Calculated properties

Task: estimate the TASK result for a single oxygen vacancy with 2 extra H near the amorphous SiO₂/amorphous InGaZnO₄ heterointerface (model 2) (1.3 Å into the amorphous InGaZnO4 from interface 2) (remark: one site in one model; a metastable level in HSE06; the passivant doesn't stay bonded at the defect; the same calculation in HSE06 missed its lab check).
Answer: Fermi level above the amorphous InGaZnO₄ VBM at which charge states +1 and 0 have equal formation energy 1.46 eV